{"compound": "CdGeN2 (cadmium germanium nitride)", "space_group": "No. 122", "method": "hybrid DFT (HSE06)", "calculated E_gap [eV]": 2.05}
{"compound": "Sc6Sn2O", "space_group": "No. 225", "method": "DFT (PBEsol)", "enthalpy of formation [eV per atom]": -1.12}
{"compound": "LaIrGe", "space_group": "No. 194", "method": "DFT (r2SCAN)", "basal-plane ρe-ph at 300 K [μΩ·cm]": 62.24, "phonon-limited resistivity along the c axis at 300 K [μΩ·cm]": 96.16, "electron-phonon coupling strength λ": 1.034, "mean free path of electrons at 300 K [nm]": 2.486}
{"compound": "Ca6Ni3Pd2Rh", "space_group": "No. 71", "method": "PET-OMat-S (machine-learned potential)", "enthalpy of formation [eV per atom]": -0.24}
{"compound": "Mg5CdPt4Au2", "space_group": "No. 139", "system": "under 5 GPa", "method": "HSEsol", "density of states within about 0.4 eV of the Fermi energy [states/eV per atom]": 0.198}
{"compound": "RhSn", "space_group": "P63/mmc", "method": "optB88-vdW", "remark": "doubtful", "mean Fermi velocity ⟨vF⟩ [10⁵ m/s]": 7.491}
{"compound": "ordered InAs0.75Sb0.25", "space_group": "No. 160", "system": "-1.5% biaxial strain parallel to (0001)", "method": "N12", "volume per atom [Å³/atom]": 29.1}
{"compound": "As2Sb2S3Se3", "space_group": "No. 160", "method": "DFT (r2SCAN)", "directional harmonic mean hole mass ⟨1/mh*⟩⁻¹ [m_e]": 0.572}